Calculated properties

Crystal; Symmetry; Functional; Remark; Calculated VBM–CBM gap [eV]
Rb4Pa3NpS12; Im-3m; DFT-HSE06; HSE06's gap comes out well under the semilocal one, so its electrons may have settled in another state; 0.00
BaSrPt2Sn4; Amm2; DFT-r2SCAN; -; 0.00
Y2Bi2O; C2/m; r2SCAN+rVV10; -; 0.00
Hf2TaInC2; P63/mmc; DFT-r2SCAN; -; 0.00
RbEuHgSe3; Cmcm; r2SCAN+rVV10; -; 0.00
Cu3Ag17; P1; DFT-r2SCAN; -; 0.00
Ga3AsS3; Cm; DFT-HSE06; -; 1.76
C30H24CoN4O14; P-1; DFT-HSE06; -; 2.56